Computed values

Ba3Cd2Sb4 (C2/m, #12), (0 1 0) slab, 9.9 Å thick film
functional: DFT-LDA
theoretical band-gap energy: 0.00 eV

Ta3Mo2 (Fmmm, #69), (0 1 0) slab, 9.2 Å thick film
functional: GGA-PBEsol
theoretical band-gap energy: 0.00 eV

B2Te5 (I4/m), (100) surface, 4.0 Å film
functional: PET-OMAD-S (machine-learned potential)
surface energy γ: 0.32 J/m^2

GeHfSn4N8 (Pm)
functional: GGA-PBE
average electron effective mass: 0.16 m_0

Ge, (1 1 0) slab, hydrogen-terminated film, 14.3 Å thick
functional: GGA-PBE
z_max − z_min of the non-H nuclei in the slab: 12.12 Å
smallest separation between two non-hydrogen atoms: 2.470 Å

CsHgSb (P6_3/mmc, #194), point defect Ge_Sb, 1 out of 8
functional: GGA-PBEsol
remark: doubtful: the moment doesn't fit the electron count, so bands are partly filled on this k-mesh
total spin magnetic moment of the cell: 0.556 Bohr magnetons
largest local magnetic moment (spin contribution): 0.118 Bohr magnetons

wurtzite LiCl, (11-20) slab, 5.9 Å thick film
functional: r2SCAN+D4
electron affinity (EA): 1.19 eV

BiSb3Se6, sheet
functional: DFT-LDA
remark: doubtful: it includes the strain energy of another functional's geometry
formation energy from the elements: -0.23 eV/atom

ordered Ta0.5Nb0.5N (P-6m2, #187), (11-20) slab, 8.9 Å thick film
functional: GGA-PBE
WF: 3.96 eV

MnP-type PtGe, (0 0 1) slab, 12.3 Å thick film
functional: SCAN
remark: doubtful: it includes the strain energy of another functional's geometry
surface energy γ: 1.33 J/m^2

Nb, (1 1 0) slab, 18.5 Å thick film
functional: MACE-MPA-0 (machine-learned potential)
surface energy γ: 2.05 J/m^2
measured: Nb (Im-3m): mean surface energy = 2.1 J/m² (high temperature, printed temperature unit doubtful)

ordered Si1.5Sn0.5C (P3m1, #156)
functional: GGA-PBE
K0: 103 GPa

GeSiCSn (P6_3mc, #186), point defect In_Ge, 1 out of 8
functional: vdW-DF-cx
remark: doubtful: it includes the strain energy of another functional's geometry
substitution energy E_sub: 1.30 eV

moissanite-6H (SiC), point defect As_C (site 1 of 3), 1 out of 24
functional: GGA-PBEsol
unit-cell parameter a: 3.114 Å
unit-cell edge length c: 15.29 Å
⟨dNN⟩ (dopant site, 4-fold coordination): 2.218 Å
atomic volume change ΔΩ/Ω0: 3.053 %

Sn3S2Se (P-3m1, #164), point defect S_Se^0, pure-element reservoirs, 24-atom supercell
functional: GGA-PBEsol
remark: doubtful
defect formation energy: 0.01 eV

ScZnInO4 (R3m, #160), point defect Sn_In, 1 out of 4
functional: GGA-PBEsol
theoretical widest band gap in the vicinity of the Fermi level: 1.479 eV
theoretical energy of the lowest unoccupied state relative to the highest occupied state: 0.000 eV

Ge2SiN4 (P2_1/m, #11), (0 1 0) slab, 6.1 Å thick film
functional: HSE06@PBE
theoretical min. direct gap: 2.502 eV

WMo2 (Fmmm, #69), (0 0 1) slab, 13.3 Å thick film
functional: GGA-PBEsol
average nearest-neighbor distance: 2.669 Å
vertical distance between the film's topmost and bottommost nuclei: 10.94 Å
closest atom–atom distance: 2.645 Å

Cd3F2Br4 (I4/mmm, #139), (1 0 0) slab, 7.9 Å thick film
functional: GGA-PBEsol
surface energy γ: 0.10 J/m^2

ordered ZrSe0.75S1.25 (P1, #1)
functional: r²SCAN
average electron effective mass: 0.76 m_0

NaReO4 (C2/c, #15), point defect V_Na^0, cell size N_atoms = 24
functional: DFT-LDA
total spin magnetic moment of the cell: 0.928 Bohr magnetons
largest local magnetic moment (spin contribution): 0.051 Bohr magnetons

InGa2Bi3 (P3m1, #156), point defect V_Bi^0 (next to 1 Ga and 3 In), pure-element reservoirs, 24-atom supercell
functional: revPBE
remark: doubtful: it includes the strain energy of another functional's geometry
defect formation energy: 1.01 eV

La4Al3GaO12 (R-3)
functional: PBE+D3(BJ)
remark: doubtful: it includes the strain energy of another functional's geometry
energy of mixing ΔE_mix (reference states: LaGaO3 and LaAlO3, both in space group R-3c): 4.603 meV atom⁻¹

ordered Sn0.5Si2.5N4 (R-3m, #166), point defect V_N^0 (next to 4 Si), cell size N_atoms = 28
functional: r²SCAN
total spin magnetic moment of the cell: 0.999 Bohr magnetons
largest local magnetic moment (spin contribution): 0.222 Bohr magnetons

Co2HfSi2 (I4/mmm, #139), point defect Fe_Co, 25% Fe substitution
functional: GGA-PBEsol
unit-cell parameter a: 3.720 Å
unit-cell edge length c: 9.415 Å
⟨dNN⟩ (dopant site, 4-fold coordination): 2.205 Å
atomic volume change ΔΩ/Ω0: 0.546 %

Li3AuS2 (Ibam), (010) surface, 11.2 Å film
functional: GGA-PBEsol
average nearest-neighbor distance: 2.382 Å
vertical distance between the film's topmost and bottommost nuclei: 9.938 Å
closest atom–atom distance: 2.324 Å

B2 HfCo (Pm-3m), (110) surface, 6.7 Å film
functional: GGA-PBE
surface energy γ: 1.74 J/m^2

ordered Hf0.25Ti0.5Zr0.25O2 (Amm2, #38)
functional: AM05
remark: doubtful: the cell and its end members may not have kept one structure
energy of mixing ΔE_mix (reference states: Hf3ZrO8 and Ti3ZrO8, both in space group Amm2): 45.34 meV atom⁻¹

Ge3C (R3m), (11-20) surface, 5.4 Å film
functional: DFT-LDA
average nearest-neighbor distance: 2.073 Å
vertical distance between the film's topmost and bottommost nuclei: 4.740 Å
closest atom–atom distance: 1.890 Å

Zr2GeSiS2 (P-4m2), neutral Ge interstitial, 24-atom cell, from the pure elements
functional: PET-OMat-S (machine-learned potential)
defect formation energy: 5.93 eV

NbSnSeS3 (Pm, #6)
functional: PBE+D3(BJ)
formation energy from the elements: -0.70 eV/atom

Au3AgIn (P3m1, #156)
functional: PET-OMat-S (machine-learned potential)
volume per atom: 21.0 A^3/atom